Calculated properties

formula & symmetry & functional & heat of formation [eV/atom] \\
\hline
monoclinic AgAsS$_{3}$Zn & Cc & r²SCAN & -0.4 \\
monoclinic Au$_{2}$CY$_{6}$ & P2$_{1}$/c & r²SCAN & -0.6 \\
orthorhombic RuSi$_{3}$Y$_{3}$ & Pnma & r²SCAN & -0.9 \\
Ra2Ge & Pnma & r²SCAN & -0.5 \\